First-principles data

2H-tungsten diselenide by r²SCAN+rVV10 -> specific heat at 300 K 0.203 J/(g K)
rhombohedral Y6WO12 (R-3) by r2SCAN meta-GGA -> specific heat at 300 K 0.417 J/(g K)
orthorhombic germanium diselenide (GeSe2) (Fdd2) by r²SCAN+rVV10 -> specific heat at 300 K 0.306 J/(g K)
Th3P4-type hafnium(IV) nitride by r2SCAN meta-GGA -> specific heat at 300 K 0.228 J/(g K)